## SrAlGa4 [P6/mmm], on the lattice of SrMgGa4
rMS-RPBEl results
average DOS within approximately ±0.2 eV of the Fermi level: 0.352 states/eV per atom